DFT results

compound & symmetry & system & method & remark & result & expt. \\
\hline
Ta2SiC & P63/mmc & - & OFR2 & - & V/N 13.7 A^3/atom & - \\
Mg2Si & Fm-3m & +3% biaxial strain in the (110) plane & r2SCAN meta-GGA & - & energy relative to the unstrained structure 15.60 meV/atom; direction-averaged in-plane stress σ$_{ip}$ (positive for tension) 3.712 GPa & - \\
MgY3O & Pmmm & - & SevenNet-l3i5 (machine-learned potential) & - & lowest zone-center optical phonon frequency (negative if imaginary) 49.10 cm⁻¹ & - \\
α-bismuth ferrite & - & biaxially strained by -1% in the (0001) plane & r2SCAN meta-GGA & - & largest local spin magnetic moment μ$_{spin}$ 3.872 μB; energy relative to the unstrained structure 2.498 meV/atom; direction-averaged in-plane stress σ$_{ip}$ (positive for tension) -3.267 GPa & unstrained BiFeO3 (perovskite, R3c): ordered moment 3.7 μB (for Fe, neutron diffraction) \\
antiperovskite Mn3InN & Pm-3m & - & HSE06 hybrid DFT & - & formation energy -0.17 eV atom⁻¹ & - \\
aluminum niobate & I$\bar{4}$m2 & biaxially strained by +1% in the (001) plane & DFT (PBEsol) & - & calculated bandgap 1.76 eV & - \\
Y$_2$RuCoZn & Imm2 & - & PET-OMat-S (machine-learned potential) & - & shear modulus (VRH average) 29.17 GPa; E$_{VRH}$ 79.02 GPa; Hill-averaged Poisson ratio 0.354; v$_L$ (polycrystal) 4.315 km/s; polycrystalline transverse sound velocity 2.050 km/s; elastic-constant Debye temperature T$_D$ 256.0 K & - \\
TiSnGe2O8 & Imm2 & - & r2SCAN meta-GGA & without LO-TO splitting & top zone-centre optical mode 830 cm⁻¹ & - \\
NiAs-type titanium monosulfide & - & -3.6% [1$\bar{1}$00] uniaxial strain, lateral dimensions fixed & WC & - & N(E) within ~0.2 eV of E$_F$ 0.530 states/eV per atom; average v$_F$ 2.763 10⁵ m/s & - \\
Be2Br3I & Cm & - & PET-MAD-S 1.6+D3(BJ) (machine-learned potential) & - & V/N 28.8 A^3/atom & - \\
PtNi3O6 & R3 & +1% biaxial strain in the (0001) plane & r2SCAN meta-GGA & without LO-TO splitting & top zone-centre optical mode 624 cm⁻¹ & - \\
BaAu2P4 & Fddd & +2% biaxial strain in the (010) plane, other dimensions held & N12 & - & calculated smallest direct gap 0.606 eV & - \\
L12 Cu$_3$Ag & - & - & HSE06 hybrid DFT & - & N(E) within ~0.2 eV of E$_F$ 0.225 states/eV per atom; shear modulus (VRH average) 42.48 GPa; E$_{VRH}$ 113.5 GPa; elastic tensor component C$_{11}$ 145.8 GPa; elastic tensor component C$_{12}$ 99.49 GPa; elastic tensor component C$_{44}$ 63.69 GPa & - \\
ZnRhF$_6$ & R$\bar{3}$ & biaxially strained by +2.4% in the (0001) plane & OFR2 & - & net magnetic moment μ 0.12 μ_B/atom & - \\
KAlSe$_2$ & I$\bar{4}$2d & - & r2SCAN+rVV10 & - & formation energy -1.29 eV atom⁻¹ & - \\
Pd$_7$Co & Fm$\bar{3}$m & - & MACE-MPA-0 (machine-learned potential) & - & V/N 15.0 A^3/atom & - \\
Mg2GeO4 & Fd-3m & +1% biaxial strain in the (001) plane & r2SCAN meta-GGA & - & static ε$_r$ 8.2 & - \\
Ti$_4$SnGeAs$_2$Te$_4$ & I$\bar{4}$2m & under 6 GPa pressure & rVV10 & - & V/N 20.1 A^3/atom & - \\
SnPbGe3Si3 & Pm & -1% biaxial strain in the (001) plane & OFR2 & - & N(E) within ~0.2 eV of E$_F$ 0.052 states/eV per atom & - \\
Ga$_2$SbBi & I$\bar{4}$2d & - & MACE-MPA-0 (machine-learned potential) & - & lowest zone-center optical phonon frequency (negative if imaginary) 48.99 cm⁻¹ & - \\
Sc4S3O3 & C2 & - & DFT (PBEsol) & - & bulk modulus 99 GPa & - \\
Cu3Ge & I4/mmm & - & r2SCAN meta-GGA & - & basal-plane ρ$_e$-ph at room temperature 6.719 μΩ·cm; phonon-induced electrical resistivity in the c direction at room temperature 9.151 μΩ·cm; λ$_e$-ph 0.323; electron mean free path at room temperature 13.16 nm & - \\
NbMoSeTe$_3$ & P3m1 & - & rMGGAC & doubtful: the run may have ended in a false, metastable or unconverged electronic or spin state & N(E) within ~0.2 eV of E$_F$ 0.571 states/eV per atom; largest local spin magnetic moment μ$_{spin}$ 0.001 μB & - \\
Ag$_2$PbGeCl$_6$ & R3 & - & G0W0+BSE & - & binding energy E$_{bind}$ of the lowest momentum-direct exciton 1.062 eV; first bright exciton energy E$_X$ 4.525 eV; n(589 nm) with excitonic effects 1.975 & - \\